Computed values

Q: What does r2SCAN give for Ta4Pt5Ge5 [I-4]?
A: The nearest-neighbour Ta–Pt distance is 2.55 Å and the nearest-neighbour Pt–Ge distance is 2.57 Å.

Q: What does r2SCAN give for TiV2Mo3B4 [Amm2]?
A: The d_NN(B–B) is 1.83 Å, the nearest-neighbour Mo–B distance is 2.34 Å, the nearest-neighbour Ti–B distance is 2.34 Å and the nearest-neighbour V–B distance is 2.36 Å.

Q: What does r2SCAN give for Sr2HIO6 [P1]?
A: The nearest-neighbour H–O distance is 0.98 Å, the nearest-neighbour I–O distance is 1.83 Å and the nearest-neighbour Sr–O distance is 2.50 Å.

Q: What does r2SCAN give for CaScHfIr2 [I-4m2]?
A: The d_NN(Ir–Ir) is 2.57 Å, the nearest-neighbour Hf–Ir distance is 2.68 Å, the nearest-neighbour Sc–Ir distance is 2.68 Å and the nearest-neighbour Ca–Ir distance is 3.35 Å.

Task: estimate the r2SCAN result for Hf4NiPd [P4/mcc].
Answer: d_NN(Ni–Ni) 2.66 Å, d_NN(Pd–Pd) 2.66 Å and nearest-neighbour Hf–Ni distance 2.71 Å

Task: estimate the r2SCAN result for Eu3Cu2Zn2P4 [P-3m1].
Answer: nearest-neighbour Cu–P distance 2.34 Å, nearest-neighbour Zn–P distance 2.43 Å, nearest-neighbour Eu–P distance 2.99 Å and nearest-neighbour Eu–Cu distance 3.11 Å

Q: What does r2SCAN give for CeMg2Cu9 [P6_3/mmc]?
A: The d_NN(Cu–Cu) is 2.45 Å, the nearest-neighbour Mg–Cu distance is 2.85 Å and the nearest-neighbour Ce–Cu distance is 2.89 Å.

Q: What does r2SCAN give for SrMgAsH [P4/nmm]?
A: The nearest-neighbour Sr–H distance is 2.50 Å and the nearest-neighbour Mg–As distance is 2.66 Å.